DFT results

DD-RSH-CAM run on rutile GeO2, Mn substitutional on Ge finished: r_min(Mn–O), charge state q = +1 = 1.81 Å, distance of the Mn atom from the lattice site, charge +1 = 0.13 Å, r_min(Mn–O), charge state q = 0 = 1.88 Å, distance of the Mn atom from the lattice site, charge 0 = 0.00 Å, r_min(Mn–O), charge state q = -1 = 1.92 Å, distance of the Mn atom from the lattice site, charge -1 = 0.00 Å
DD-RSH-CAM run on α-SnO, Mn in an interstitial position (remark: this charge state isn't settled) finished: r_min(Mn–O), charge state q = +2 = 2.16 Å, r_min(Mn–O), charge state q = 0 = 2.05 Å
HSE run on HfZrO4 (space group Cmmm), Mn on Zr's site finished: r_min(Mn–O), charge state q = +3 = 1.82 Å, distance of the Mn atom from the lattice site, charge +3 = 0.09 Å, r_min(Mn–O), charge state q = +2 = 1.90 Å, distance of the Mn atom from the lattice site, charge +2 = 0.01 Å, r_min(Mn–O), charge state q = +1 = 1.85 Å, distance of the Mn atom from the lattice site, charge +1 = 0.14 Å
HSE run on paired Mn_W and O_Se substitutionals at adjacent sites in free-standing monolayer 2H-WSe2 (remark: such sites, shapes and spins missed their lab check) finished: separation between the Mn atom and its closest neighbour, O, for q = +1 = 2.00 Å, net Bader charge of Mn in the +1 charge state = 1.09 e, separation between the O atom and its closest neighbour, Mn, for q = +1 = 2.00 Å, net Bader charge of O in the +1 charge state = -1.15 e, separation between the Mn atom and its closest neighbour, O, for q = 0 = 2.33 Å, net Bader charge of Mn in the 0 charge state = 1.10 e
HSE run on ferroelectric LiTaO3 (space group R3c), Mn on Ta's site finished: r_min(Mn–O), charge state q = +2 = 1.85 Å, distance of the Mn atom from the lattice site, charge +2 = 0.23 Å, r_min(Mn–O), charge state q = +1 = 1.84 Å, distance of the Mn atom from the lattice site, charge +1 = 0.20 Å, r_min(Mn–O), charge state q = 0 = 1.84 Å, distance of the Mn atom from the lattice site, charge 0 = 0.13 Å
r²SCAN run on α-Ga2O3, Mn in an interstitial position finished: r_min(Mn–O), charge state q = +4 = 1.89 Å, r_min(Mn–O), charge state q = +2 = 2.08 Å, r_min(Mn–O), charge state q = +1 = 2.12 Å